Computed values

Task: estimate the HSE06@PBE result for a sheet of Hf2ZrS6 [C2/m] (2 layers).
Answer: electron affinity χ 4.87 eV

Task: estimate the PBE result for the (1 1 0) surface of indium monoantimonide (9.2 Å slab).
Answer: electron affinity χ 3.77 eV
Experiment gives the (110) surface of InSb (F-43m) an electron affinity of 4.59 eV (single crystal, (110) face, photoelectric threshold minus gap).

Q: What does r2SCAN give for the (110) surface of Na3Cl2Br [I4/mmm] (8.6 Å film)?
A: The electron affinity χ is 1.28 eV.

Task: estimate the HSE06@PBE result for the (0 0 1) surface of ZnSn2O5 [Cmcm, orthorhombic] (10.4 Å slab).
Answer: electron affinity χ 5.80 eV

Task: estimate the PBE result for the (11-20) surface of ordered Mg0.4Cd0.2Zn0.4S [R3m, rhombohedral] (7.9 Å slab).
Answer: electron affinity χ 3.54 eV

Q: What does PBE+D3 give for the (0 1 0) surface of ordered Cd0.75Hg0.25S0.5Se0.5 [Cm, monoclinic] (10.8 Å slab)?
A: The electron affinity χ is 4.52 eV.

Task: estimate the rev-vdW-DF2 result for an atomically thin sheet of MoTeSe [C2/m, monoclinic] (thickness 1 layer).
Answer: electron affinity χ 3.91 eV

Task: estimate the HSE06 result for the (1 1 0) surface of CsCl-type caesium hydride (5.4 Å slab).
Answer: electron affinity χ 0.69 eV